Simulation summary

[r2SCAN+rVV10] gaseous diethyltellurium (TeEt2), Te atom (bonded to 2 C), in the isolated-molecule limit: length of the Te–C bond = 2.16 Å